Computed values

Crystal & Space group & Functional & Spectral extent of optical hyperbolicity [eV] & Interband ε2 averaged over 800–2500 nm \\
\hline
Pt2BaGe & Pmmn, no. 59 & r2SCAN & 0.10 & 20 \\